Computed values

Formula  System  Method  Result
the reactant complex of the gas-phase ligand exchange GaF3 + SiH2Cl2 → GaHF2 + SiHCl2F  singlet  ωB97X-D3(BJ)  d(Ga–F) for the bond broken by the reaction 1.77 Å; Ga-F Mayer bond order (bond broken by the reaction) 0.87; d(Si–H) for the bond broken by the reaction 1.46 Å; Si-H Mayer bond order (bond broken by the reaction) 0.95; r(Ga–H) for the bond made in the reaction 3.57 Å; Mayer bond order (MBO) of the Ga–H bond created during the reaction 0.00
GaF3 + SiH3 → GaF2 + SiH3F (abstraction, gas phase)  -  ωB97X-D3(BJ)  R_Ga–F (reacting bond in reactant 1) 1.73 Å; Mayer bond index for the Ga-F bond that reacts in the first reactant 1.06; first reactant's Hirshfeld charge on gallium 0.83 e
post-abstraction complex for GaF3 + H → GaF2 + HF (gas phase)  doublet  ωB97X-D3(BJ)  d(Ga–F) for the bond broken by the reaction 2.29 Å; Ga-F Mayer bond order (bond broken by the reaction) 0.23; r(H–F) for the bond made in the reaction 0.96 Å; Mayer bond order (MBO) of the H–F bond created during the reaction 0.86